1. Y2(CO3)2(SO4) (C2/c): G0W0@r2SCAN (with r2SCAN's spin-orbit coupling added) calculated G0W0+SOC direct band gap 8.48 eV, calculated G₀W₀+SOC gap difference E_g(direct) − E_g(fundamental) 0.04 eV
2. AgScO2 (#194): G0W0@r2SCAN (with r2SCAN's spin-orbit coupling added) calculated G0W0+SOC direct band gap 4.35 eV, calculated G₀W₀+SOC gap difference E_g(direct) − E_g(fundamental) 0.65 eV
3. Li2PdH4 (#139): G0W0@r2SCAN (with r2SCAN's spin-orbit coupling added) calculated G0W0+SOC direct band gap 3.74 eV, calculated G₀W₀+SOC gap difference E_g(direct) − E_g(fundamental) 0.73 eV
4. CsAuF3 (#139): G0W0@r2SCAN (with r2SCAN's spin-orbit coupling added) calculated G0W0+SOC direct band gap 1.67 eV, calculated G₀W₀+SOC gap difference E_g(direct) − E_g(fundamental) 0.02 eV
5. AlGeSe (#166): G0W0@r2SCAN (with r2SCAN's spin-orbit coupling added) calculated G0W0+SOC direct band gap 1.65 eV, calculated G₀W₀+SOC gap difference E_g(direct) − E_g(fundamental) 0.04 eV
6. BaZnO2 (Cmcm): G0W0@r2SCAN (with r2SCAN's spin-orbit coupling added) calculated G0W0+SOC direct band gap 3.29 eV, calculated G₀W₀+SOC gap difference E_g(direct) − E_g(fundamental) 0.15 eV
7. Tl2BiF7 (#8): G0W0@r2SCAN (with r2SCAN's spin-orbit coupling added) calculated G0W0+SOC direct band gap 5.60 eV, calculated G₀W₀+SOC gap difference E_g(direct) − E_g(fundamental) 0.24 eV
8. BiSeBr (Pmn21): G0W0@r2SCAN (with r2SCAN's spin-orbit coupling added) calculated G0W0+SOC direct band gap 1.77 eV, calculated G₀W₀+SOC gap difference E_g(direct) − E_g(fundamental) 0.16 eV
9. Pb4Al2O7 (#164): G0W0@r2SCAN (with r2SCAN's spin-orbit coupling added) calculated G0W0+SOC direct band gap 3.96 eV, calculated G₀W₀+SOC gap difference E_g(direct) − E_g(fundamental) 0.26 eV
10. Na3LuSb2F12 (#7): G0W0@r2SCAN (with r2SCAN's spin-orbit coupling added) calculated G0W0+SOC direct band gap 7.67 eV, calculated G₀W₀+SOC gap difference E_g(direct) − E_g(fundamental) 0.01 eV
11. zircon-type calcium chromate: G0W0@r2SCAN (without spin-orbit coupling, for such light atoms) calculated G0W0+SOC direct band gap 4.67 eV, calculated G₀W₀+SOC gap difference E_g(direct) − E_g(fundamental) 0.00 eV
12. alpha-gallium phosphate: G0W0@r2SCAN (with r2SCAN's spin-orbit coupling added) calculated G0W0+SOC direct band gap 8.44 eV, calculated G₀W₀+SOC gap difference E_g(direct) − E_g(fundamental) 0.14 eV
13. NaSbSe2 (#7): G0W0@r2SCAN (with r2SCAN's spin-orbit coupling added) calculated G0W0+SOC direct band gap 1.16 eV, calculated G₀W₀+SOC gap difference E_g(direct) − E_g(fundamental) 0.00 eV
14. tetragonal lead titanate (#99): G0W0@r2SCAN (with r2SCAN's spin-orbit coupling added) calculated G0W0+SOC direct band gap 3.89 eV, calculated G₀W₀+SOC gap difference E_g(direct) − E_g(fundamental) 0.58 eV
15. RbSnIBr2 (P4/mbm): G0W0@r2SCAN (with r2SCAN's spin-orbit coupling added) calculated G0W0+SOC direct band gap 1.31 eV, calculated G₀W₀+SOC gap difference E_g(direct) − E_g(fundamental) 0.00 eV
16. RbCl3 (R-3m): G0W0@r2SCAN (with r2SCAN's spin-orbit coupling added) calculated G0W0+SOC direct band gap 5.54 eV, calculated G₀W₀+SOC gap difference E_g(direct) − E_g(fundamental) 0.22 eV
17. CsKCO3 (#194): G0W0@r2SCAN (with r2SCAN's spin-orbit coupling added) calculated G0W0+SOC direct band gap 7.37 eV, calculated G₀W₀+SOC gap difference E_g(direct) − E_g(fundamental) 0.00 eV
18. Mg6COF6 (#225): G0W0@r2SCAN calculated G0W0+SOC direct band gap 4.09 eV, calculated G₀W₀+SOC gap difference E_g(direct) − E_g(fundamental) 0.00 eV
19. CaBiO2Cl (#63): G0W0@r2SCAN (with r2SCAN's spin-orbit coupling added) calculated G0W0+SOC direct band gap 5.12 eV, calculated G₀W₀+SOC gap difference E_g(direct) − E_g(fundamental) 0.04 eV
20. Ba5Sb4 (#64): G0W0@r2SCAN (with r2SCAN's spin-orbit coupling added) calculated G0W0+SOC direct band gap 1.24 eV, calculated G₀W₀+SOC gap difference E_g(direct) − E_g(fundamental) 0.32 eV
21. Cs2AuN3 (#127): G0W0@r2SCAN (with r2SCAN's spin-orbit coupling added) calculated G0W0+SOC direct band gap 4.84 eV, calculated G₀W₀+SOC gap difference E_g(direct) − E_g(fundamental) 0.00 eV
22. NaBeP (#194): G0W0@r2SCAN calculated G0W0+SOC direct band gap 3.12 eV, calculated G₀W₀+SOC gap difference E_g(direct) − E_g(fundamental) 0.47 eV
23. Ba2Bi2O2Se3 (#12): G0W0@r2SCAN (with r2SCAN's spin-orbit coupling added) calculated G0W0+SOC direct band gap 1.85 eV, calculated G₀W₀+SOC gap difference E_g(direct) − E_g(fundamental) 0.00 eV
24. LaAs2O4I (#38): G0W0@r2SCAN (with r2SCAN's spin-orbit coupling added) calculated G0W0+SOC direct band gap 3.71 eV, calculated G₀W₀+SOC gap difference E_g(direct) − E_g(fundamental) 0.03 eV
25. wurtzite AlN (P63mc): G0W0@r2SCAN (without spin-orbit coupling, for such light atoms) calculated G0W0+SOC direct band gap 6.36 eV, calculated G₀W₀+SOC gap difference E_g(direct) − E_g(fundamental) 0.00 eV
26. BeHI (P21/c): G0W0@r2SCAN (with r2SCAN's spin-orbit coupling added) calculated G0W0+SOC direct band gap 6.33 eV, calculated G₀W₀+SOC gap difference E_g(direct) − E_g(fundamental) 0.00 eV
27. GaSb(PO4)2 (#1): G0W0@r2SCAN (with r2SCAN's spin-orbit coupling added) calculated G0W0+SOC direct band gap 7.09 eV, calculated G₀W₀+SOC gap difference E_g(direct) − E_g(fundamental) 0.30 eV
28. tetragonal barium cyanamide: G0W0@r2SCAN (with r2SCAN's spin-orbit coupling added) calculated G0W0+SOC direct band gap 4.84 eV, calculated G₀W₀+SOC gap difference E_g(direct) − E_g(fundamental) 0.16 eV
29. Ra2ScAsO6 (#225): G0W0@r2SCAN (with r2SCAN's spin-orbit coupling added) calculated G0W0+SOC direct band gap 4.83 eV, calculated G₀W₀+SOC gap difference E_g(direct) − E_g(fundamental) 0.02 eV
30. BaPbS2 (#166): G0W0@r2SCAN (with r2SCAN's spin-orbit coupling added) calculated G0W0+SOC direct band gap 2.43 eV, calculated G₀W₀+SOC gap difference E_g(direct) − E_g(fundamental) 0.00 eV
31. Sc4O4(OH)3F (#8): G0W0@r2SCAN calculated G0W0+SOC direct band gap 7.57 eV, calculated G₀W₀+SOC gap difference E_g(direct) − E_g(fundamental) 0.29 eV
32. NaSr2SbO (#63): G0W0@r2SCAN (with r2SCAN's spin-orbit coupling added) calculated G0W0+SOC direct band gap 2.44 eV, calculated G₀W₀+SOC gap difference E_g(direct) − E_g(fundamental) 0.24 eV